Calculated properties

r2SCAN+rVV10 run on clean anatase TiO2(101) surface, surface Ti atom (bonded to 5 O, and to S of the adsorbate; 0.8 Å below the adsorbate-free surface's top heavy atom) beside intact adsorbed thiophene, coverage = 0.86/nm2 finished: Ti-O bond length (min) = 1.81 angstrom, length of the longest titanium–oxygen bond = 2.04 angstrom, Ti–S(ads) bond length = 2.88 angstrom